DFT results

With r2SCAN meta-GGA, we obtain for AgAu5Zn8 [I-4, No. 82] an EFG Vzz (Ag) of 2.29 ×10²¹ V/m².

With r2SCAN meta-GGA, we obtain for HfIr2Pt [P4/mmm, No. 123] an EFG Vzz (Hf) of -3.22 ×10²¹ V/m², a size of the Hf NMR quadrupolar coupling CQ of 263 MHz, a Hf NQR frequency ν_NQR (highest line) of 56.3 MHz, an EFG Vzz (Ir) of 5.11 ×10²¹ V/m² and an EFG asymmetry parameter η at the Ir site of 0.34.